Ti at the coincidence interface of Mo(110) with β-Si3N4(0001), one solute atom per 1.05 nm², matched at 15:2 surface cells, rotated by 19.5°, Si3N4 strained by 3.6% and 1.5% by DFT-r2SCAN (remark: not checked against measurements; an idealized interface, with no sites tried inside the Si3N4) → impurity segregation energy from substitutional solution in bulk molybdenum, energetically most favourable site (negative if bound) -0.66 eV
In at the Σ11 (332) symmetric tilt grain boundary about [1-10] in bcc Mo, substitutional at a Mo site 2.5 Å from the GB plane, one solute per 0.93 nm² by DFT-r2SCAN (remark: this method missed its lab check) → E_seg relative to a substitutional site in bulk Mo (negative if bound) -0.66 eV
Cu segregated to the coincidence interface between Mo(110) and TiN(001), 1 solute per 0.84 nm², 12:10 surface unit cell match, twist angle 26.2°, TiN strain -1.9% and -4.1% by RPBE (remark: not checked against measurements; an idealized interface, with no sites tried inside the TiN) → impurity segregation energy from substitutional solution in bulk molybdenum, energetically most favourable site (negative if bound) -1.07 eV